Calculated properties

* the reaction Ir(acac)(CO)2* → Ir(acac)(CO)* + CO* on Ir(211) precovered with 1.6 acac per nm², 1.82 nm² cell, acac: acetylacetonate: harmonic transition-state theory on rev-vdW-DF2 (remark: this method missed its lab check on clean surfaces' barriers; the layer has a lower arrangement that the search missed; the layer rearranges into a higher form than its reference, and a lower one may exist; the search may have missed a lower arrangement of the layer; may be too fast, as any rise to the separated fragments isn't counted) log10 of the reaction probability per collision from the gas (300 °C, if the layer doesn't block it) 0.0
* BH3* → BH2* + H* on Mo(321) precovered with 7.2 Br/nm², 1.11 nm² cell: harmonic transition-state theory on optB88-vdW//rev-vdW-DF2 (remark: the same calculation in rev-vdW-DF2 missed its lab check on clean surfaces' barriers; any barrier to entering the layer is left out) log10 of the reaction probability per collision from the gas (300 °C, if the layer doesn't block it) 0.0
* CH3CH2OH* dissociation to CH3CH2O* and H* on the Rh(111) surface with 1.9 preadsorbed EtCp ligands per nm², 1.57 nm² cell: harmonic transition-state theory on rev-vdW-DF2 (remark: this method missed its lab check on clean surfaces' barriers; any barrier to entering the layer is left out) log10 of the reaction probability per collision from the gas (300 °C, if the layer doesn't block it) -2.9
* the reaction CuI* → Cu* + I* on Al-terminated θ-CuAl2(001) precovered with 15.7 Al per nm², 1.46 nm² cell: harmonic transition-state theory on RPBE//rev-vdW-DF2 (remark: the surface itself rearranges) log10 of the reaction probability per collision from the gas (300 °C) 0.0
* dissociation of adsorbed N2H4 into adsorbed NH2NH and H on Ru(10-15) with 1.8 preadsorbed ethylbenzene molecules per nm², 1.69 nm² cell, PhEt: ethylbenzene: harmonic transition-state theory on r2SCAN+rVV10//rev-vdW-DF2 (remark: the same calculation in rev-vdW-DF2 missed its lab check on clean surfaces' barriers; any barrier to entering the layer is left out) log10 of the reaction probability per collision from the gas (300 °C, if the layer doesn't block it) 0.0
* NbBr5* → NbBr4* + Br* on NbSi2(10-12), Si-terminated, 6.5 CH3 nm⁻² precoverage, 1.53 nm² cell: harmonic transition-state theory on r2SCAN+rVV10//rev-vdW-DF2 (remark: the same calculation in rev-vdW-DF2 missed its lab check on clean surfaces' barriers; the barrier may be far too high, as the path may not begin at the reactant's lowest pose; the surface itself rearranges; the layer rearranges into a higher form than its reference, and a lower one may exist; may include a further rebuilding of the surface; any barrier to entering the layer is left out; only an estimate, as no saddle converged; may be too fast, as any rise to the separated fragments isn't counted) log10 of the reaction probability per collision from the gas (300 °C, if the layer doesn't block it) -4.9